First-principles data

formula	symmetry	case	method	remark	calculated energy band gap [eV]
MnBiSe₂Br	Pnma, No. 62	(010) face, 8.0 Å film	r²SCAN	not the ground state	1.42
TiTaB₃	Cmcm, No. 63	(001) face, 10.7 Å film	GGA-PBEsol	-	0.00
MgLaCuZn	F-43m	(110) surface, 9.7 Å film	HISS	-	0.00
L12 Pt3Sn	Pm-3m	-	r2SCAN+D3(BJ)-ATM+SOC	-	0.00